DFT-PBEsol run on polar orthorhombic (Pca21) ZrO2 with La on 6.25% of the cation sites and compensating vacancies on 1.56% of the O sites, (001) film at -2% biaxial strain, one quasi-random Zr30La2O63 cell, lowest unconstrained path found for polarization reversal in 32 formula units (remark: not checked against measurements) finished: energy barrier for polarization reversal = 28.2 meV per formula unit
binary-encounter-Bethe (BEB) theory on Hartree-Fock orbitals with an ωB97M-V threshold run on gaseous Si(nBu)Cl3, name: butyltrichlorosilane (remark: this method missed its lab check) finished: maximum total electron ionization cross section σ_max = 21.6 Å²
DFT-PBEsol run on polar orthorhombic (Pca21) Hf0.5Zr0.5O2 with Tm on 6.25% of the cation sites and compensating vacancies on 1.56% of the O sites, stress-free, one quasi-random Hf15Zr15Tm2O63 cell, uniform polarization reversal with oxygen crossing the cation planes, through Pbcm (remark: the same calculation in r2SCAN+rVV10 missed its lab check; real films switch at far lower fields) finished: intrinsic coercive field from the maximum slope of the switching path, forward = 17.6 MV/cm, Ec (intrinsic, max. path slope, backward) = 16.5 MV/cm
DFT-HSE06 run on V_O in amorphous Sn-Zn-O (Sn:Zn = 1:1 at. ratio), electron chemical potential at the CBM, 24 sampled sites that can bind excess electrons (remark: a learned potential made the glass; not checked against measurements) finished: proportion of sites with a stable charge of 0 = 58 %, proportion of sites with a stable charge of +2 = 42 %
PBEsol on HSE06 geometries run on BN (space group F-43m), C on N's site next to Mg on B's site, charge +1, spin 1/2, about C1 symmetry, nucleus: Mg with 3 N at 1.86 to 1.93 Å and 1 C at 1.92 Å, part of the defect, 1.93 Å from the atom with the most spin (remark: probably depends on the cell's size) finished: CQ(²⁵Mg) = 10.4 MHz, N↑ − N↓ in the atom's Voronoi cell = 0.017 electrons
TASK run on Al vacancy in the interfacial region of pseudomorphic Al0.5Ga0.5N on GaN(0001), in Al0.5Ga0.5N, 6.0 Å from interface 2 (GaN (000-1), N face, against Al0.5Ga0.5N), 4 N neighbours (remark: one site in one model; the same calculation in HSE06 missed its lab check) finished: E(0/-1) − EV, with EV of GaN = 0.66 eV, E(-1/-2) − EV, with EV of GaN = 1.13 eV, E(-2/-3) − EV, with EV of GaN = 1.41 eV
PBEsol ΔSCF on r²SCAN+rVV10 geometries run on hydroxylated monoclinic HfO2(-111), with 2.3 terminal OH and 2.3 bridging OH per nm², Br atom (in Br3Si; bonded to Si, and to Hf of the surface; one of 2 alike) of reacted SiBr4 (split into Br3Si (on Hf and O) and Br (on Hf)), coverage 0.76 per nm² (remark: its lab check passed, but had no case like this; other products may be lower) finished: Br 3d5/2 BE (vs. E_vac of the adsorbate-free surface, one-point calibration to experiment) = 74.69 eV
optB88-vdW//rev-vdW-DF2 run on dissociation of adsorbed Ni(CH2CHCH2)2 into adsorbed Ni(CH2CHCH2)(CH2CHCH) and H on N(CH3)2-precovered Ni/Si-terminated NiSi(111) (2.6 N(CH3)2/nm²), periodic surface cell of 1.16 square nanometres (remark: the same calculation in rev-vdW-DF2 missed its lab check on clean surfaces' barriers; the layer rearranges into a higher form than its reference, and a lower one may exist; it binds differently on the clean surface) finished: TS energy shift, covered minus clean surface, gas-referenced = 1.20 eV
r²SCAN molecular dynamics run on HF-treated α-cristobalite SiO2(101), 4.9 single silanols and 2.5 added HF per nm², one impact of a neutral 25 eV Ar atom, θ = 0° from the surface normal, impact parameter b = 1.30 Å (O, depth 1.1 Å) and 0.26 Å (Si, depth 2.1 Å), T_slab = 0 K, depth = 0 at the topmost host atom, negative above (remark: one trajectory, not a mean) finished: rise in potential energy 1.2 fs into the simulation = 0.00 eV, rise in potential energy 7.1 fs into the simulation = 0.04 eV, rise in potential energy 13 fs into the simulation = 0.18 eV, rise in potential energy 18.9 fs into the simulation = 0.39 eV, rise in potential energy 24.9 fs into the simulation = 0.95 eV, rise in potential energy 30.9 fs into the simulation = 3.88 eV
ωB97M-V/C-PCM//B3LYP-D4 run on Si-O bond breaking by H3PO4(aq) in SiO2 modeled as a Si(OH)3-OSi(OSiH3)3 cluster, associative pathway, 3 additional explicit waters, etchant concentration 1 mol/L (remark: this method missed its lab check) finished: Gibbs free energy of association of the separated reactants into the reactant complex at 25 °C = 13.0 kJ mol⁻¹, ΔG‡(TS1) vs. separated reactants (Si–O formation, 25 °C) = 51.1 kJ mol⁻¹, ΔG of the first intermediate (adduct) vs. separated reactants at 25 °C = 50.7 kJ mol⁻¹, ΔG‡(TS2, H transfer) measured from the separated reactants at 25 °C = 61.7 kJ mol⁻¹, ΔG of the second intermediate vs. separated reactants (adduct, 25 °C) = 62.4 kJ mol⁻¹, Gibbs free energy change from the isolated reactants to transition state 3 (silicon–oxygen bond scission) at 25 °C = 62.4 kJ mol⁻¹
HSE06-D3(BJ) on r²SCAN+rVV10 geometries run on antiparallel bilayer of GaSe-type AlSe on PtSe2 sliding from AbC AccA to AbC BaaB stacking, stacking order: bottom → top, anions: uppercase, in-plane lattices: strained to match (remark: not checked against measurements) finished: shift in the vacuum electrostatic potential step, Δ(V_above − V_below) = -68.6 mV, switchable 2D polarization (half the absolute change in out-of-plane dipole moment per unit area) = 0.304 pC/m
DD-PBE0 on r²SCAN geometries run on an extra Sc atom in amorphous sp²-bonded BN, charge +1, Fermi level at mid-gap, mean over cells' lowest sites (remark: not checked against measurements; the glass is a bond-switching model; the guest binds to a flaw of the glass in some cells; an electronic state is unsure; the glass settled further in some cells) finished: insertion energy relative to an isolated Sc atom = -7.25 eV